First-principles data

Ni3ZnSi4As in C2/c was studied in DFT (r2SCAN), where its density equals 5.81 g/cm³, its energy above competing phases equals 94 meV/atom, its cohesive energy equals 4.41 eV/atom and its states at Fermi level equals 0.24 per eV per atom.